First-principles data

At the HSEsol level, Cd substituting for Ag (next to 8 Ag and 4 Ga) in Ag6GaSn (space group P4/mmm) (1 in 24) (remark: doubtful) shows a density of states within about 0.4 eV of the Fermi energy of 0.229 states/eV per atom.

At the DFT (r2SCAN) level, ScGeO (space group P4/nmm) shows a ΔHf of -2.27 eV atom⁻¹.

At the hybrid DFT (HSE06) level, Ta3WC3 (space group #160) (remark: doubtful: it includes the strain energy of another functional's geometry) shows a ΔHf of -0.47 eV atom⁻¹.

At the hybrid DFT (HSE06) level, the (11-20) ZrAuGa surface (space group #187) (slab thickness = 8.7 Å) (remark: doubtful: it includes the strain energy of another functional's geometry) shows a specific surface energy of 1.83 J/m2.

At the DFT (r2SCAN) level, HfRu2Si2 (space group #139) shows a ΔHf of -0.78 eV atom⁻¹.

According to mTASK, the (110) Mg2Nb2O7 surface (space group #12) (slab thickness = 15.5 Å) has an electron affinity of 3.00 eV.

According to DFT (PBEsol), the (100) BaAu2BiSb surface (space group #129) (slab thickness = 4.9 Å) has a computed band gap of 0.00 eV.

According to DFT (r2SCAN), As substituting for P (site 5 of 7) in Ga2Al5P7 (space group R3m) (1 in 21) has a substitutional energy of 0.27 eV.

According to EAM (force field), the (110) MgZrPtAg surface (space group #216) (slab thickness = 9.3 Å) has a specific surface energy of 1.36 J/m2.

According to r2SCAN+SOC, the (11-20) Nb2CN surface (space group #156) (slab thickness = 7.7 Å) has a density of states within about 0.2 eV of the Fermi energy of 0.448 states/eV per atom.

At the DFT (r2SCAN) level, MoNiB2 (space group #11) shows a ΔHf of -0.36 eV atom⁻¹.

According to HISS+SOC, the (110) NaRaIrH6 surface (space group #216) (slab thickness = 11.2 Å) has a computed minimum vertical band gap of 4.310 eV.

At the MACE-MPA-0+D3(BJ) (machine-learned potential) level, GaS (space group #12) shows a Hill-averaged shear modulus GH of 25.02 GPa, an E_VRH of 61.35 GPa and an isotropic Poisson ratio (VRH) of 0.226.

At the r2SCAN+D3(BJ) level, the point defect Ga_In (site 4 of 6) in ordered InP0.625As0.375 (space group #8) (doped with 6.25% gallium) shows a computed largest energy gap near the Fermi level of 0.661 eV and a computed occupied-unoccupied gap of 0.661 eV.

At the SevenNet-l3i5 (machine-learned potential) level, the (10-10) La3Pt2CuIn3 surface (space group #189) (slab thickness = 13.3 Å) shows a specific surface energy of 0.75 J/m2.

According to PET-OMAD-S (machine-learned potential), KAuCl2 (space group P63/mmc) has a ΔHf of -1.04 eV atom⁻¹.

At the DFT (r2SCAN) level, Cu2Au3Sn (space group P1) shows a mean Cu–neighbor distance (12 nearest neighbors) of 2.876 Å.

At the r2SCAN+D3(BJ) level, Ta2Mo2Se7Te (space group Pm) shows a density of states within about 0.4 eV of the Fermi energy of 0.534 states/eV per atom.

At the rVV10 level, a two-dimensional (2D) nanosheet of Hf2ZrTiSe8 (space group #12) (thickness 1 layer) shows an ionisation energy of 5.58 eV.

According to hybrid DFT (HSE06), a neutral Zn vacancy (site 1 of 2) in HgZn4Te5 (space group I-4m2) (30-atom cell) has a computed largest energy gap near the Fermi level of 1.445 eV and a computed occupied-unoccupied gap of 0.000 eV.

At the DFT (PBEsol) level, the point defect Pt_Ni (site 2 of 3) in Ni5Al (space group #65) (substitution level 1/30) shows a density of states within about 0.4 eV of the Fermi energy of 1.215 states/eV per atom, a DOS spin polarization near EF of -24.01 %, a net spin magnetisation per cell of 7.111 μ_B and a maximum local spin moment of 0.292 μ_B.

According to DFT (PBEsol), the (101) Ga2Te5 surface (space group #87) (slab thickness = 10.3 Å) has a specific surface energy of 0.34 J/m2.

At the PBEsol+DMFT level, Hf4TiV2N7 (space group R3m) (remark: not the ground state) shows a largest screened d-shell local moment in the paramagnetic phase of 1.788 μ_B and a largest unscreened (instantaneous) d-shell local moment of 2.343 μ_B.

At the HISS level, the point defect Mo_Au in delta-AuSn (substitution level 1/16) shows a density of states within about 0.4 eV of the Fermi energy of 0.352 states/eV per atom.

At the optPBE-vdW level, the (100) surface of YTe2 (space group P4/nmm) (11.0 Å film) (remark: doubtful: it includes the strain energy of another functional's geometry) shows a specific surface energy of 0.50 J/m2.

At the DFT (PBEsol) level, the point defect Ti_Y (site 2 of 4) in Y6PdNi (space group #26) (substitution level 1/24) (remark: doubtful) shows a net spin magnetisation per cell of 0.160 μ_B and a maximum local spin moment of 0.107 μ_B.

According to DFT (PBEsol), CrFeCo2 (space group #123) (remark: doubtful) has a density of states within about 0.4 eV of the Fermi energy of 1.062 states/eV per atom, a DOS spin polarization near EF of -31.10 % and a maximum local spin moment of 1.831 μ_B.

According to DFT (r2SCAN), LaYPd6 (space group #123) has a density of states within about 0.4 eV of the Fermi energy of 0.354 states/eV per atom.

At the hybrid DFT (HSE06) level, the (100) MnCoGa surface (space group #107) (slab thickness = 7.4 Å) shows a net magnetization of 1.84 μB/atom.

According to r2SCAN+D4, I substituting for S (site 5 of 7) in Cd2Zn5S7 (space group R3m) (1 in 21) has a computed largest energy gap near the Fermi level of 1.762 eV and a computed occupied-unoccupied gap of 0.000 eV.

At the HSE12 level, a neutral Zr vacancy in ZrTi2N3 (space group P-3m1) (48-atom cell) shows a density of states within about 0.4 eV of the Fermi energy of 0.271 states/eV per atom.

According to HSE12, the (10-10) MnHfSb2 surface (space group #164) (slab thickness = 6.9 Å) (remark: doubtful: it includes the strain energy of another functional's geometry) has a specific surface energy of 0.85 J/m2.